Computed values

Compound; Space group; Case; Theory; Remark; log₁₀ of the boron self-diffusion coefficient (or its upper limit) from molecular dynamics with a universal machine-learning potential at 1200 K with 2% of B sites vacant [cm²/s]
Co21Al2B6; Fm-3m; element: B, temperature: 1200, vacancies: 2; PET-OMat, by classical dynamics; an upper limit; -7.86